compound; symmetry; method; remark; result
aluminum monotelluride; R3m, No. 160; r2SCANh; -; calculated E_g^dir 2.683 eV
Ir6Zn3AlGa2; Immm, No. 71; LDA; doubtful: it includes the strain energy of another functional's geometry; energy relative to the composition-weighted average of Ir2ZnGa and Ir2ZnAl in their Fm-3m forms -1.539 meV atom⁻¹